Simulation summary

Crystal; Case; Method; Remark; BE (positive if bound) vs. 2 separate interstitial H 5.8 Å into a-InGaZn₄O₇, E_F set at the a-InGaZn₄O₇ VBM [eV]; Energy gained by binding 2 separate interstitial H atoms from 5.8 Å into a-InGaZn₄O₇ (positive if bound), E_F at the middle of the a-InGaZn₄O₇ band gap [eV]; Binding energy (positive if bound) relative to 2 separate atoms of interstitial H 5.8 Å into the amorphous InGaZn₄O₇, Fermi level at the CBM of amorphous InGaZn₄O₇ [eV]
V_O with 2 added H near the a-HfO₂/a-InGaZn₄O₇ interface; at a depth of 6.7 Å in amorphous InGaZn₄O₇ from interface 1; HSE; "one site in one model; a lower structure may be missing; the passivant doesn't stay bonded at the defect; includes a wider rearrangement of the stack; not checked against measurements"; -0.42; -0.42; -0.42